We ran r²SCAN+rVV10 on HoZnPO (R-3m) and found that its ρ_calc is 7.20 g/cc and its energy relative to competing phases is -46 meV atom⁻¹.